compound & symmetry & case & method & remark & result \\
\hline
MoCr3Rh4 & I4/mmm & (100)-oriented surface, 9.3 Å film & WC & not the ground state; doubtful & N(E) within ~0.2 eV of EF 1.177 states/eV per atom; DOS spin polarization near EF 10.06 %; largest on-site spin moment 2.835 Bohr magnetons \\
TaIrNiZn & I-4m2 & - & r2SCAN+rVV10 & - & N(E) within ~0.4 eV of EF 0.452 states/eV per atom \\
Ru3Ga2Al & Cmmm & (010)-oriented surface, 19.0 Å film & BLYP & - & E_vac − EF 4.13 eV \\
Y2CSe & R-3m & - & PET-OMat-S (machine-learned potential) & - & bulk modulus K 93 GPa \\